Simulation summary

- Cu2TiO3 (space group P63/mmc, #194), (10-10) surface plane: r2SCAN meta-GGA ionization energy 5.52 eV